First-principles data

Q: What does DFT-PBEsol give for the (101) surface plane of Zr$_{2}$TaGe$_{2}$ [P4/mbm] (d$_{slab}$ = 9.9 Å)?
A: The density of states within about 0.2 eV of the Fermi level is 0.655 states/eV per atom.

Task: estimate the WC result for the (101) surface plane of PtCuGa$_{4}$ [P4/mmm] (d$_{slab}$ = 6.7 Å) (remark: doubtful: it includes the strain energy of another functional's geometry).
Answer: surface energy 1.03 J/m²

Task: estimate the DFT-HSE06 result for a Pb dopant on a Na site in NaTlO$_{2}$ [P6$_{3}$/mmc] (1 of 8 replaced).
Answer: calculated widest gap near the Fermi level 0.961 eV and calculated gap between filled and empty levels 0.000 eV

Task: estimate the PBEsol+DMFT result for a (110) surface slab of TiNiGe (roughly 8 angstroms thick, using the ordered phase's crystallographic axes, outermost germanium atoms replaced by tin).
Answer: largest lasting moment of a d shell in the paramagnet 0.230 μB, largest instantaneous moment of a d shell 1.626 μB and mass enhancement of the quasiparticles 1.184